According to DFT (r2SCAN), MgGa2SnN4 in #121 has a ρ of 5.58 g/cc, a formation energy ΔE_cp relative to the most competing phases of 43 meV per atom and an E_coh of 4.24 eV/atom.